Computed values

MgTiCu4 (space group F-43m)
functional: r²SCAN
density of states within about 0.2 eV of the Fermi level: 0.520 states/eV per atom

B5N3As2 (space group Imm2)
functional: TASK
density of states within about 0.2 eV of the Fermi level: 0.021 states/eV per atom